DFT results

vacancy-ordered double perovskite Rb2PdI6(111), 19.1 Å thin film by GGA-PBEsol => surface energy 0.09 J/m2
NaCdAs(110) (F-43m), 18.4 Å thin film by HISS (remark: doubtful: it includes the strain energy of another functional's geometry) => surface energy 0.39 J/m2
PbSnO3(11-20) (R-3), 10.9 Å thin film by HSE12s+SOC (remark: doubtful: it includes the strain energy of another functional's geometry) => surface energy 0.74 J/m2
CuMoO4(110) (Cmcm), 14.4 Å thin film by GGA-PBEsol => surface energy 2.11 J/m2
TaNbCrRu(110) (P4mm), 10.9 Å thin film by WC (remark: doubtful: it includes the strain energy of another functional's geometry) => surface energy 2.95 J/m2
elpasolite K2NaCrF6(110), 8.8 Å thin film by GGA-PBEsol => surface energy 0.47 J/m2
TaNi4Ga(010) (C2/m), 11.7 Å thin film by HISS (remark: doubtful: it includes the strain energy of another functional's geometry) => surface energy 2.41 J/m2
Rb2LiAs(010) (Cmcm), 20.5 Å thin film by GGA-PBEsol => surface energy 0.54 J/m2
TiGa2(001) (I41/amd), 6.0 Å thin film by PET-MAD-S 1.6 (machine-learned potential) => surface energy 1.58 J/m2
Ir2Rh(110) (P4/mmm), 7.6 Å thin film by r2SCAN+SOC (remark: doubtful: it includes the strain energy of another functional's geometry) => surface energy 3.01 J/m2
Cs2GeSeTe (P21/m), (010) surface, 8.8 Å film by r2SCAN meta-GGA (remark: doubtful: it includes the strain energy of another functional's geometry) => surface energy 0.12 J/m2
W7Ag(100) (Cmmm), 4.7 Å thin film by EAM (force field) => surface energy 2.69 J/m2
Ca2Ir2Ga(100) (Immm), 6.0 Å thin film by GGA-PBEsol => surface energy 1.37 J/m2
ordered Hf0.5Zr0.5AsS(100) (Imm2), 5.3 Å thin film by optB88-vdW (remark: doubtful: it includes the strain energy of another functional's geometry) => surface energy 1.38 J/m2
La2NiGa6(111) (Fm-3m), 15.3 Å thin film by BEEF-vdW (remark: doubtful: it includes the strain energy of another functional's geometry) => surface energy 1.08 J/m2
SrPdP(11-20) (P63/mmc), 10.2 Å thin film by HSE06 hybrid DFT (remark: doubtful: it includes the strain energy of another functional's geometry) => surface energy 1.10 J/m2
Sr3In4Ga2 (C2/m), (010) surface, 4.9 Å film by GGA-PBEsol => surface energy 0.76 J/m2
LuH2O2Cl(010) (P21/m), 6.9 Å thin film by r2SCAN+D3(BJ)+SOC (remark: doubtful: it includes the strain energy of another functional's geometry) => surface energy 0.74 J/m2
Ti6InSb2 (P-62m), (10-10) surface, 6.3 Å film by GGA-PBEsol => surface energy 1.77 J/m2
Sc2CrF8(110) (C2/m), 5.1 Å thin film by r2SCAN+SOC (remark: doubtful: it includes the strain energy of another functional's geometry) => surface energy 0.63 J/m2
BaO4(100) (C2/c), 4.9 Å thin film by r2SCAN meta-GGA => surface energy 0.36 J/m2
MoRu2Co(11-20) (P-6m2), 8.1 Å thin film by HSE06 hybrid DFT (remark: doubtful: it includes the strain energy of another functional's geometry) => surface energy 2.13 J/m2
RbInPo(001) (Cmcm), 5.5 Å thin film by PET-MAD-S 1.6 (machine-learned potential) => surface energy 0.30 J/m2
GaAl4N2As3 (R3m), (11-20) surface, 3.7 Å film by PET-OMAD-S (machine-learned potential) (remark: doubtful: the cells may differ in a second way, such as a distortion that only some of them made, so their differences needn't come from the stated change) => surface energy 0.20 J/m2